DFT results

Al2 As3 Ga1 In1 Sb1 (P1), P1 ordering, 54% unlike pairs by hybrid DFT (HSE06) (remark: doubtful: it includes the strain energy of another functional's geometry) → E − E(Cm order, 54% unlike pairs) -4.526 meV/atom